AlW$_4$Nb$_5$ [P4/mmm], (101) face, 6.4-Å-thick slab by PET-MAD-S 1.6 (machine-learned potential) → surface energy 3.03 J/m2
TiCo8 [I4/mmm], (101) surface, 9.5 Å film by GGA-PBEsol (remark: doubtful) → surface energy 2.95 J/m2
magnesium silicide (Mg$_2$Si) [P4/nmm], (100) face, 8.3-Å-thick slab by GGA-PBEsol → surface energy 0.81 J/m2
VHfGe [P4/nmm], (100) face, 14.6-Å-thick slab by r2SCAN+SOC (remark: doubtful: it includes the strain energy of another functional's geometry) → surface energy 2.59 J/m2
rubidium metavanadate (RbVO$_3$) [Pbcm], (010) face, 22.6-Å-thick slab by PET-OMAD-S (machine-learned potential) → surface energy 0.21 J/m2
NiHfP [P6$_3$/mmc], (11$\bar{2}$0) face, 5.5-Å-thick slab by PET-OMat-S (machine-learned potential) → surface energy 1.95 J/m2
Ti2TaFe [P4/mmm], (110) surface, 6.3 Å film by r²SCAN → surface energy 2.37 J/m2
Cd2SnGeP4 [I-4], (100) surface, 14.5 Å film by MS0 (remark: doubtful: it includes the strain energy of another functional's geometry) → surface energy 0.76 J/m2
Y4RuPt3 [P4/mmm], (110) surface, 7.3 Å film by optPBE-vdW (remark: doubtful: it includes the strain energy of another functional's geometry) → surface energy 1.35 J/m2
Al$_4$RhLa$_2$Ge$_2$ [I4/mmm], (100) face, 4.3-Å-thick slab by HSE (remark: doubtful: it includes the strain energy of another functional's geometry) → surface energy 1.30 J/m2
Y4CN [Imma], (110) surface, 7.5 Å film by r2SCAN+rVV10+SOC (remark: doubtful: it includes the strain energy of another functional's geometry) → surface energy 1.11 J/m2
SnIn$_2$TeO$_8$ [Cmmm], (010) face, 10.5-Å-thick slab by r²SCAN → surface energy 0.67 J/m2
Rh$_2$LaB$_2$N [I4/mmm], (100) face, 7.7-Å-thick slab by r²SCAN → surface energy 1.99 J/m2
PdRuSc$_2$ [P4/mmm], (110) face, 9.1-Å-thick slab by r²SCAN → surface energy 1.85 J/m2
Cu$_4$Au [Immm], (010) face, 7.1-Å-thick slab by PET-OMat-S (machine-learned potential) → surface energy 1.40 J/m2 [experiment: Cu0.8Au0.2 (alloy): mean surface energy 1.16 J/m² (1123 K)]
Zn$_2$Pd$_6$B [Fm$\bar{3}$m], (111) face, 18.3-Å-thick slab by r2SCAN+D3(BJ)-ATM → surface energy 1.59 J/m2
Al$_3$Cu$_4$W [P4/mmm], (110) face, 9.7-Å-thick slab by SOGGA (remark: doubtful: it includes the strain energy of another functional's geometry) → surface energy 1.62 J/m2
Al$_2$Os [I4/mmm], (001) face, 12.4-Å-thick slab by GGA-PBEsol → surface energy 2.15 J/m2
Sn$_3$ScMg$_2$ [Cmmm], (100) face, 9.0-Å-thick slab by GGA-PBEsol → surface energy 0.75 J/m2
Zn$_3$BeSe$_4$ [I$\bar{4}$2m], (100) face, 8.3-Å-thick slab by PET-OMat-S+D3(BJ) (machine-learned potential) → surface energy 1.28 J/m2
cobalt (Co) [Fm$\bar{3}$m], (111) face, 10.0-Å-thick slab by DFT-LDA (remark: doubtful: it includes the strain energy of another functional's geometry) → surface energy 2.71 J/m2 [experiment: Co (Fm-3m): mean surface energy 2.282 J/m² (high temperature, near melting point)]
Ag$_2$Mg$_5$Ca [Immm], (100) face, 7.2-Å-thick slab by rMS-RPBEl (remark: doubtful: it includes the strain energy of another functional's geometry) → surface energy 0.72 J/m2
SnPb$_4$Te$_5$ [I4/mmm], (110) face, 9.6-Å-thick slab by GAM (remark: doubtful: it includes the strain energy of another functional's geometry) → surface energy 0.15 J/m2
Pt$_2$YBaP$_2$ [P$\bar{3}$m1], (11$\bar{2}$0) face, 4.1-Å-thick slab by WC (remark: doubtful: it includes the strain energy of another functional's geometry) → surface energy 1.24 J/m2